DFT results

GW (G₀W₀@r2SCAN) run on MgBe2Se3 [Cc] finished: theoretical band gap = 4.4 eV
r2SCAN+U shifted to the HSE06 gap run on ZnFeSnF6 [C2] finished: refractive index at long wavelengths = 1.68, electronic permittivity = 2.83, refractive index at 589 nm = 1.72, birefringence at long wavelengths = 0.010, birefringence at 589 nm = 0.013, Abbe number = 25
r2SCAN meta-GGA run on Ca3Zn6Ge5 [Pmmn] finished: states at the Fermi level = 0.23 per eV per atom
r2SCAN meta-GGA run on EuRh2P2 [I4/mmm], 151Eu Mössbauer spectrum finished: isomer shift against EuF3 (Eu) = -7.2 mm/s, quadrupole coupling (Eu) = -4.39 mm/s, field gradient Vzz (Eu) = -3.49 ×10²¹ V/m², field gradient's asymmetry (Eu) = 0.00
r2SCAN meta-GGA run on Ba9Zn4N [I4/m] finished: mean Bader charge (Ba) = 0.91 e, mean Bader charge (Zn) = -1.58 e, mean Bader charge (N) = -1.84 e
r2SCAN+rVV10 run on C7H12Cl3CuNO [P-1] finished: field gradient Vzz (N) = 1.93 ×10²¹ V/m², field gradient's asymmetry (N) = 0.62, quadrupole coupling size (N) = 0.954 MHz, highest NQR line (N) = 0.862 MHz, field gradient Vzz (Cu) = -12.7 ×10²¹ V/m², field gradient's asymmetry (Cu) = 0.56
r2SCAN meta-GGA run on YV6Sn6 [P6/mmm] finished: mean Bader charge (Y) = 1.54 e, mean Bader charge (V) = 0.52 e, mean Bader charge (Sn) = -0.77 e
r2SCAN meta-GGA run on SrMg2Au2Zn2 [R-3m] finished: mean Bader basin volume (Sr) = 20.8 Å³, mean Bader basin volume (Mg) = 6.8 Å³, mean Bader basin volume (Au) = 37.0 Å³, mean Bader basin volume (Zn) = 21.3 Å³
r2SCAN meta-GGA run on BaNiUS3 [Cmcm] finished: energy above hull = 0.0 meV/atom, cohesive energy = 5.28 eV/atom, density = 6.44 g/cm³, formation energy with spin-orbit coupling = -1.775 eV/atom
r2SCAN+rVV10 run on InSn2Bi [R3m] finished: interband ε2 (3 eV) = 10, interband ε2 (5 eV) = 3.2
r2SCAN meta-GGA run on BaYF5 [C2/c] finished: nearest neighbours (Y–F) = 2.24 Å, nearest neighbours (Ba–F) = 2.68 Å
r2SCAN meta-GGA run on Sr3Ag2Sn4 [C2/m] finished: resistivity times mean free path along worst axis = 70.1 ×10⁻¹⁶ Ω m²
r2SCAN+U run on Na6Cu9(PO4)8 [P-1] finished: energy above hull = 0.0 meV/atom, density = 3.90 g/cm³
r2SCAN+rVV10 run on CH5MnO4P [Pnma] finished: hole mass (along b) = 9.9 m_e, hole mass (along a) = 37 m_e, hole mass (along c) = 47 m_e
r2SCAN meta-GGA run on NbFeNi2 [P4/mmm] finished: site moments (Nb) = -0.50 μB, site moments (Fe) = 2.10 μB, site moments (Ni) = -0.19 μB
r2SCAN meta-GGA run on mu-Mo6Co7 finished: width of hyperbolic range = 0.00 eV, mean interband ε2 from 800 to 2500 nm = 81